Sr2In2Al (C2/m), neutral native Sr interstitial (Sr_i), 30-atom cell, from the pure elements
functional: PET-MAD-S 1.6 (machine-learned potential)
formation energy: 1.3 eV

ZnGaAlSe3Te (P1), neutral Zn antisite on the Ga site (Zn_Ga), 35-atom cell, from the pure elements
functional: DFT-PBEsol
formation energy: 0.8 eV

Sc12GaAl3 (P4/mmm), neutral Sc vacancy (site 3 of 5), 32-atom cell, from the pure elements
functional: r²SCAN+SOC
remark: doubtful: it includes the strain energy of another functional's geometry
formation energy: 1.5 eV

Sc4InC2S (P-6m2), neutral S antisite on the In site (S_In), 32-atom cell, from the pure elements
functional: PET-MAD-S 1.6 (machine-learned potential)
formation energy: -1.3 eV

Ni3Zn4 (P63/m), neutral Ni vacancy (V_Ni), 28-atom cell, Ni-rich
functional: DFT-HSE06
remark: doubtful: it includes the strain energy of another functional's geometry
formation energy: 0.9 eV

Y4AsPSe2 (P2/m), neutral Se-on-As antisite, 32-atom cell, from the pure elements
functional: PET-OMat-S (machine-learned potential)
formation energy: -0.3 eV

InGaAl2P4 (R3m), neutral Al vacancy (V_Al) (site 2 of 2), 32-atom cell, from the pure elements
functional: DFT-PBEsol
formation energy: 4.7 eV

BaYZn2Ge2 (P63/mmc), neutral Ba antisite on the Y site (Ba_Y), 36-atom cell, from the pure elements
functional: DFT-r2SCAN
formation energy: 1.3 eV

FeCoNiAl (F-43m), neutral Al antisite on the Ni site (Al_Ni), 32-atom cell, from the pure elements
functional: MACE-MPA-0 (machine-learned potential)
formation energy: 0.6 eV

Hf4GeC2S (P-6m2), neutral native Hf interstitial (Hf_i), 32-atom cell, from the pure elements
functional: r²SCAN+D3(BJ)-ATM
remark: doubtful
formation energy: 2.5 eV

Y2NiAl8 (P4/mmm), neutral Ni-on-Al antisite (site 3 of 3), 33-atom cell, from the pure elements
functional: DFT (LDA)
remark: doubtful: it includes the strain energy of another functional's geometry
formation energy: 0.5 eV

TaW3S2Se6 (P-6m2), neutral native S interstitial (S_i), 48-atom cell, from the pure elements
functional: HSE06+D3(BJ)
remark: doubtful: it includes the strain energy of another functional's geometry
formation energy: 1.1 eV

HfFe4Al (F-43m), neutral Fe vacancy (V_Fe), 24-atom cell, from the pure elements
functional: SCAN+rVV10
remark: doubtful: it includes the strain energy of another functional's geometry
formation energy: 2.4 eV

Pd2AuAgSn4 (P-3m1), neutral Au vacancy (V_Au), 32-atom cell, from the pure elements
functional: DFT-PBEsol
formation energy: 1.1 eV

KCd2F5 (Immm), neutral Cd vacancy (V_Cd), 32-atom cell, from the pure elements
functional: r²SCAN+rVV10
formation energy: 8.6 eV

LaRh2GaGe (I4mm), neutral Ga antisite on the Ge site (Ga_Ge), 25-atom cell, from the pure elements
functional: PET-OMat-S (machine-learned potential)
formation energy: 0.3 eV